DFT results

## AlBiFe2O6 [#146], +3% uniaxial strain along [0001]
PBEsol results
hole effective mass (harmonic mean over directions): 1.751 m0
largest local spin magnetic moment μ$_{spin}$: 3.653 μ_B
strain energy E$_{s}$: 4.184 meV per atom
applied uniaxial stress (σ > 0 for tension): 4.282 GPa

## Cs2SiF6 [Fm-3m], on the lattice of Tl2SiF6
r2SCAN results
remark: doubtful
hole effective mass (harmonic mean over directions): 6.659 m0

## CuBiBr2I2 [P2/m], at 3 GPa
vdW-DF-C09 results
remark: doubtful
hole effective mass (harmonic mean over directions): 0.759 m0

## GeO2 [C2221]
PBE results
remark: doubtful
hole effective mass (harmonic mean over directions): 4.069 m0

## Cs$_{2}$LiIrC$_{6}$N$_{6}$ [Fm$\bar{3}$m, No. 225], ε$_{biax}$ = +1.2% in the (001) plane
LDA results
remark: doubtful
hole effective mass (harmonic mean over directions): 1.843 m0

## In2Ga4ScAlSe12 [P1], -0.75% biaxial strain in the (010) plane
PBEsol results
hole effective mass (harmonic mean over directions): 0.812 m0
strain energy E$_{s}$: 0.427 meV per atom
mean in-plane normal stress in the tension-positive convention: -0.382 GPa

## HgIn$_{2}$S$_{4}$ (mercury thioindate) [I$\bar{4}$, No. 82]
r2SCAN results
hole effective mass (harmonic mean over directions): 0.429 m0

## YAl$_{3}$N$_{4}$ (yttrium aluminum nitride) [Pm$\bar{3}$m, No. 221]
PBE results
hole effective mass (harmonic mean over directions): 0.407 m0

## GeSi3 [Cm], -0.75% uniaxial strain along [100]
GFN1-xTB (tight binding) results
hole effective mass (harmonic mean over directions): 0.272 m0
strain energy E$_{s}$: 0.448 meV per atom
applied uniaxial stress (σ > 0 for tension): -0.852 GPa

## GeSb$_{2}$S$_{4}$ [R3m, No. 160]
r2SCAN results
remark: doubtful: the gap is so narrow that the bands may be inverted
hole effective mass (harmonic mean over directions): 1.563 m0

## tetragonal CsReO4 [I41/amd]
PBEsol results
remark: doubtful
hole effective mass (harmonic mean over directions): 4.181 m0

## Sr$_{4}$ScNbS$_{8}$ (strontium scandium niobium sulfide) [C2/m, No. 12]
PBE results
remark: doubtful: the gap is so narrow that the bands may be inverted
hole effective mass (harmonic mean over directions): 0.472 m0

## Al$_{3}$P$_{2}$As [P3m1, No. 156], under +2.25% shear between [11$\bar{2}$0] and [1$\bar{1}$00]
PBEsol results
hole effective mass (harmonic mean over directions): 0.326 m0
strain energy E$_{s}$: 1.595 meV per atom
τ: 1.074 GPa

## SrPbZr$_{2}$O$_{6}$ (strontium lead zirconium oxide) [Pmm2, No. 25]
LDA results
remark: doubtful
hole effective mass (harmonic mean over directions): 1.843 m0

## KLaZr$_{2}$O$_{6}$ (potassium lanthanum zirconium oxide) [Amm2, No. 38]
PBE results
hole effective mass (harmonic mean over directions): 1.460 m0

## InGa2Al2N5 [R3m], -1.5% uniaxial strain along [1-100]
PBEsol results
hole effective mass (harmonic mean over directions): 0.613 m0
strain energy E$_{s}$: 2.114 meV per atom
applied uniaxial stress (σ > 0 for tension): -3.687 GPa

## Ta$_{2}$O$_{5}$ (ditantalum pentoxide) [Pmmn, No. 59], ε$_{biax}$ = +1.5% in the (010) plane
PBE results
hole effective mass (harmonic mean over directions): 2.474 m0
strain energy E$_{s}$: 5.263 meV per atom
mean in-plane normal stress in the tension-positive convention: 4.078 GPa

## Be$_{2}$YN$_{2}$Cl [P$\bar{6}$m2, No. 187]
PBEsol results
remark: doubtful
hole effective mass (harmonic mean over directions): 1.183 m0

## double perovskite Ba$_{2}$ScTaO$_{6}$
r2SCAN results
hole effective mass (harmonic mean over directions): 1.299 m0

## MgCdW2O8 [P2]
PBE results
remark: doubtful
hole effective mass (harmonic mean over directions): 2.332 m0

## Al$_{2}$NP [P$\bar{6}$m2, No. 187]
rev-vdW-DF2 results
hole effective mass (harmonic mean over directions): 1.319 m0

## ordered WSe$_{1.5}$Te$_{0.5}$ [P3m1, No. 156], ε$_{biax}$ = +0.5% in the (0001) plane
optB88-vdW results
hole effective mass (harmonic mean over directions): 0.993 m0
strain energy E$_{s}$: 0.661 meV per atom
mean in-plane normal stress in the tension-positive convention: 0.937 GPa

## ScGaB$_{2}$N$_{4}$ [P$\bar{4}$2m, No. 111]
PBEsol results
hole effective mass (harmonic mean over directions): 1.207 m0
shear modulus (VRH average): 82.05 GPa
Hill Young's modulus E$_{H}$: 220.5 GPa
C11: 315.2 GPa
C12: 188.2 GPa

## Cd$_{2}$PCl [P4mm, No. 99]
rev-vdW-DF2 results
remark: doubtful
hole effective mass (harmonic mean over directions): 1.049 m0

## ordered In$_{0.5}$Sc$_{0.5}$N [P3m1, No. 156]
MS2 results
remark: doubtful
hole effective mass (harmonic mean over directions): 0.516 m0

## AgNaF$_{2}$ (silver sodium fluoride) [R$\bar{3}$m, No. 166]
PBE+D3 results
remark: doubtful
hole effective mass (harmonic mean over directions): 4.882 m0

## In$_{2}$GaAl$_{2}$Sb$_{5}$ (indium gallium aluminum antimonide) [Cm, No. 8]
LDA results
hole effective mass (harmonic mean over directions): 0.078 m0

## Sc$_{2}$In$_{3}$Al$_{2}$N$_{7}$ (scandium indium aluminum nitride) [R3m, No. 160], uniaxial strain ∥ [0001]: +1.5%
PBEsol results
hole effective mass (harmonic mean over directions): 0.583 m0
strain energy E$_{s}$: 2.844 meV per atom
applied uniaxial stress (σ > 0 for tension): 5.730 GPa

## WSeS (tungsten sulfide selenide) [P$\bar{6}$m2, No. 187], under uniaxial strain of -2.25% in the [11$\bar{2}$0] direction, other dimensions fixed
GFN1-xTB (tight binding) results
hole effective mass (harmonic mean over directions): 0.746 m0
strain energy E$_{s}$: 5.878 meV per atom
applied uniaxial stress (σ > 0 for tension): -4.849 GPa

## ordered Al$_{0.25}$In$_{0.75}$N [Cm, No. 8]
r2SCAN results
hole effective mass (harmonic mean over directions): 0.293 m0

## ordered Rb$_{0.6}$Na$_{0.4}$Br [I4/mmm, No. 139], ε$_{biax}$ = +3% in the (001) plane
RPBE results
hole effective mass (harmonic mean over directions): 2.311 m0
strain energy E$_{s}$: 5.650 meV per atom
mean in-plane normal stress in the tension-positive convention: 0.674 GPa

## K$_{2}$TiAs$_{2}$ (potassium titanium arsenide) [Ibam, No. 72]
rev-vdW-DF2 results
hole effective mass (harmonic mean over directions): 0.332 m0